Calculated properties

## Sn3SSe5 (P31m)
rev-vdW-DF2 results
elastic modulus C33: 28.33 GPa
elastic modulus C44: 9.80 GPa
Poisson's ratio (Voigt–Reuss–Hill average): 0.260

## LiCuGa2Se4 (I-42m, tetragonal)
r2SCAN results
elastic modulus C33: 77.16 GPa
elastic modulus C44: 32.24 GPa
Γ-point frequency of the computational cell's topmost phonon branch: 378.2 1/cm
Poisson's ratio (Voigt–Reuss–Hill average): 0.299
polycrystalline P-wave velocity: 4.285 km s⁻¹
transverse wave speed c_T in a polycrystalline solid: 2.295 km s⁻¹

## zircon-type scandium orthovanadate (I4_1/amd, tetragonal)
PBEsol results
elastic modulus C33: 309.3 GPa
elastic modulus C44: 25.50 GPa
Poisson's ratio (Voigt–Reuss–Hill average): 0.371
polycrystalline P-wave velocity: 7.636 km s⁻¹
transverse wave speed c_T in a polycrystalline solid: 3.463 km s⁻¹
θ_D^el: 513.3 K

## Ta2Nb2Ru (I4/mmm, tetragonal)
PBEsol results
elastic modulus C33: 355.1 GPa
elastic modulus C44: 80.08 GPa
Poisson's ratio (Voigt–Reuss–Hill average): 0.336
polycrystalline P-wave velocity: 5.096 km s⁻¹
transverse wave speed c_T in a polycrystalline solid: 2.535 km s⁻¹
θ_D^el: 331.8 K

## Zr6Mn7 (R-3m, rhombohedral)
r2SCAN results
elastic modulus C33: 248.6 GPa
elastic modulus C44: 17.19 GPa
Poisson's ratio (Voigt–Reuss–Hill average): 0.446
polycrystalline P-wave velocity: 5.028 km s⁻¹
transverse wave speed c_T in a polycrystalline solid: 1.572 km s⁻¹
θ_D^el: 213.4 K

## Sr2Pd3ZnSi4 (P-4m2)
PBEsol results
elastic modulus C33: 148.1 GPa
elastic modulus C44: 55.45 GPa
Poisson's ratio (Voigt–Reuss–Hill average): 0.317

## NbMo8 (I4/mmm, tetragonal)
PBEsol results
elastic modulus C33: 482.8 GPa
elastic modulus C44: 102.4 GPa
Poisson's ratio (Voigt–Reuss–Hill average): 0.301
polycrystalline P-wave velocity: 6.518 km s⁻¹
transverse wave speed c_T in a polycrystalline solid: 3.476 km s⁻¹
θ_D^el: 463.2 K

## Pd5Au2Te (I4/mmm, tetragonal)
PBEsol results
elastic modulus C33: 193.5 GPa
elastic modulus C44: 59.83 GPa
Poisson's ratio (Voigt–Reuss–Hill average): 0.412
polycrystalline P-wave velocity: 4.014 km s⁻¹
transverse wave speed c_T in a polycrystalline solid: 1.549 km s⁻¹
θ_D^el: 207.9 K

## WMn2 (P63/mmc)
PBEsol results
elastic modulus C33: 526.4 GPa
elastic modulus C44: 126.8 GPa
Poisson's ratio (Voigt–Reuss–Hill average): 0.319

## Zr2MoGe2 (P4/mbm, tetragonal)
PBEsol results
elastic modulus C33: 251.3 GPa
elastic modulus C44: 125.5 GPa
Poisson's ratio (Voigt–Reuss–Hill average): 0.257
polycrystalline P-wave velocity: 6.046 km s⁻¹
transverse wave speed c_T in a polycrystalline solid: 3.459 km s⁻¹
θ_D^el: 441.4 K

## CaMg4La5 (P4/mmm, tetragonal)
PBEsol results
elastic modulus C33: 37.86 GPa
elastic modulus C44: 33.71 GPa
Poisson's ratio (Voigt–Reuss–Hill average): 0.252
polycrystalline P-wave velocity: 3.620 km s⁻¹
transverse wave speed c_T in a polycrystalline solid: 2.086 km s⁻¹
θ_D^el: 218.5 K

## MgRh3In2 (P4/mmm, tetragonal)
PBEsol results
elastic modulus C33: 238.8 GPa
elastic modulus C44: 92.30 GPa
Poisson's ratio (Voigt–Reuss–Hill average): 0.288
polycrystalline P-wave velocity: 5.133 km s⁻¹
transverse wave speed c_T in a polycrystalline solid: 2.802 km s⁻¹
θ_D^el: 371.6 K

## TiNb4C4 (I4/m, tetragonal)
PBEsol results
elastic modulus C33: 552.8 GPa
elastic modulus C44: 132.4 GPa
Poisson's ratio (Voigt–Reuss–Hill average): 0.235
polycrystalline P-wave velocity: 7.914 km s⁻¹
transverse wave speed c_T in a polycrystalline solid: 4.660 km s⁻¹
θ_D^el: 671.9 K

## Ti2VMo2 (R-3m, rhombohedral)
PBEsol results
elastic modulus C33: 279.0 GPa
elastic modulus C44: 63.70 GPa
Poisson's ratio (Voigt–Reuss–Hill average): 0.368
polycrystalline P-wave velocity: 5.828 km s⁻¹
transverse wave speed c_T in a polycrystalline solid: 2.664 km s⁻¹
θ_D^el: 362.7 K

## La4AgAl (P4/mmm, tetragonal)
PBEsol results
elastic modulus C33: 39.23 GPa
elastic modulus C44: 24.32 GPa
Poisson's ratio (Voigt–Reuss–Hill average): 0.295
polycrystalline P-wave velocity: 2.970 km s⁻¹
transverse wave speed c_T in a polycrystalline solid: 1.602 km s⁻¹
θ_D^el: 174.6 K

## KNa2Au3P2 (R-3m, rhombohedral)
r2SCAN results
elastic modulus C33: 70.10 GPa
elastic modulus C44: 16.41 GPa
Poisson's ratio (Voigt–Reuss–Hill average): 0.343
polycrystalline P-wave velocity: 2.782 km s⁻¹
transverse wave speed c_T in a polycrystalline solid: 1.360 km s⁻¹
θ_D^el: 158.8 K